DFT results

crystal	case	method	min. WBI, Mn–O(ligand carboxyl)	largest Wiberg index of the Mn–O bonds to carboxyl donor atoms	lowest Mn–OH2 Wiberg bond index	maximum Mn–OH₂ Wiberg bond index
[Mn(C6H5O7)(H2O)4]⁻(aq)	octahedral, sextet, ligand bound by 2 carboxyl O, protonated at alcohol O; ligand, in any protonation state: citrate	ωB97M-V/SMD//B3LYP-D4 with no outer waters	0.17	0.20	0.13	0.16